First-principles data

HSE06 predicts that In₅Sc₃ (space group #65) has a Debye temperature Θ_D from the average sound velocity of 282.0 K.
GGA-PBEsol gives Li₄La₄SiGe₃ (space group #5) a Debye temperature Θ_D from the average sound velocity of 223.9 K.
GGA-PBEsol predicts that copper germanium selenide (space group #8) has a Debye temperature Θ_D from the average sound velocity of 210.9 K. Experiment gives Cu2GeSe3 (Imm2) a Debye temperature of 168 K.
r²SCAN predicts that Cu2GeTe3 (space group Imm2) (at 2 GPa) has a Debye temperature Θ_D from the average sound velocity of 229.1 K.
PET-OMAD-S (machine-learned potential) predicts that In8AsP3Sb4 (space group C2) has a Debye temperature Θ_D from the average sound velocity of 220.8 K.
r²SCAN gives ScTaFeGe2 (space group C2/m) a Debye temperature Θ_D from the average sound velocity of 412.4 K.
GGA-PBEsol predicts that Sc2ZnSnN4 (space group Pm) has a Debye temperature Θ_D from the average sound velocity of 430.0 K.
HSE06 predicts that KRb5Cu2Br4 (space group C2/m) (on the lattice of KRb5Au2Br4) has a Debye temperature Θ_D from the average sound velocity of 132.5 K.